Simulation summary

Task: estimate the r2SCAN+rVV10 result for a gain peak (mostly the antisymmetric N-C stretch of CH3 bonded to N) in the infrared difference spectrum (after less before, reacting groups only, field normal to the surface, 20 cm-1 line width) of the step O-SiMe3* + Sn(NMe2)4 → O-Sn(NMe2)3* + SiMe3(NMe2) (earlier: SiMe3(NMe2) binds at O-H and loses NMe2 as HNMe2) on (101) surface of α-cristobalite SiO2 with 4.9 Q³ silanols/nm² (simulation cell of 1.6 nm²) (remark: not checked against measurements; the product may have lower forms).
Answer: per-cell gain in infrared absorption intensity, given as that of one equally tall line 53 km/mol